Within PBE, CsLi2AuS2 (C2/m) is found to have a volume of 32.9 Å^3/atom. The (10-10) surface of 6H-ZnS (P63mc) (4.4 Å film) was studied in HSE06@PBE, where its calculated VBM–CBM gap equals 1.74 eV. In experiments on bulk ZnS (6H, P63mc), the band gap is 3.84 eV. the LaLuCO (11-20) surface (R3m, No. 160) (film thickness 5.3 Å) was studied in PBEsol, where its surface formation energy equals 1.76 J m-2. Within HSE03, the ferroelectric orthorhombic hafnia (100) surface (film thickness 5.3 Å) (remark: doubtful: the cells may differ in a second way, such as a distortion that only some of them made, so their differences needn't come from the stated change) is found to have a calculated VBM–CBM gap of 5.29 eV. When bulk HfO2 (phase not stated) is measured, the band gap is 5.8 eV (approximate).